Simulation summary

TASK predicts that HgP₂ (Pna2₁, #33) has a calculated smallest direct gap of 2.124 eV.

vdW-DF-cx gives Rb₂KAu₃Bi₂ (R-3m, #166) (2 GPa) a calculated smallest direct gap of 0.845 eV.

hybrid DFT (HSE06) predicts that MgLi₂SnSe₃Te (Cm, #8) has a calculated smallest direct gap of 2.097 eV.

HISS+SOC gives Bi3SbO2S4 (Cm) a calculated smallest direct gap of 1.641 eV.

LMBJ gives wurtzite BeO (P63mc) a calculated smallest direct gap of 9.850 eV. As measured, BeO (P63mc) has a band gap of 10.4 eV.

HSEsol gives NaSe (R3m, #160) a calculated smallest direct gap of 1.278 eV.

hybrid DFT (HSE06) gives CsRbLiRhBr₆ (P3m1, #156) (biaxial ε∥ = +3%, (11-20) plane) a calculated smallest direct gap of 2.939 eV.

DFT (r2SCAN) predicts that CsRbK₄Te₂H₂ (I4/mmm, #139) (-4.5% strain along [110], no Poisson relaxation) has a calculated smallest direct gap of 2.749 eV.